Simulation summary

Calculations on scandium trialuminide [Pm-3m] (L1₂ structure, shear on (110) along [1-10], all other stresses relaxed) with DFT-PBEsol yield a τ_true(γ = 1.4%) of 1.10 GPa, a τ_true(γ = 3.5%) of 2.70 GPa, a τ_true(γ = 7%) of 5.12 GPa, a τ_true(γ = 10.5%) of 7.14 GPa, a τ_true(γ = 14%) of 8.66 GPa and a τ_true(γ = 17.5%) of 9.48 GPa.